Calculated properties

We ran r2SCAN on the (001) face of monoclinic manganese aluminum (MnAl) (C2/m, #12) and found that its surface energy is 1.69 J/m².

When the (210) orthorhombic CaTaSbO6 surface (Pna21, #33) is calculated with r2SCAN, the surface energy is 1.17 J/m².

When the (221) cubic Mn3Co8Si5 surface (Pm-3m, #221) is calculated with r2SCAN, the surface energy is 2.58 J/m².

We ran r²SCAN+rVV10 on the (0001) surface of SrSn2Bi (R-3m) and found that its surface energy is 0.38 J/m².

When the (211) surface of Sr8Ti7SiO24 (Pm-3m) is calculated with r2SCAN (remark: may be polar), the surface energy is 1.48 J/m².

We ran r2SCAN on the (0001) surface of Ti5Nb4Pt6B18 (R-3m) and found that its surface energy is 1.55 J/m².

We ran r2SCAN on the (010) monoclinic FeRuIrGe surface (P21/m, #11) and found that its surface energy is 1.83 J/m².

We ran r2SCAN on the (001) surface of Rb2Cu2ThS4 (C2/m) and found that its surface energy is 0.29 J/m².